## isolated Sr atom on suspended pristine bilayer SiO₂ (hexagonal), TS for passing through the sheet
r²SCAN+rVV10 results
magnitude of z relative to the sheet midplane: 0.00 Å
electrons lost by Sr according to Bader charge analysis: 1.28 e
Hirshfeld moment on Sr: 0.24 μ_B
total spin magnetic moment: 0 μ_B
nearest-neighbour Sr–O distance: 2.88 Å
nearest-neighbour Sr–Si distance: 3.46 Å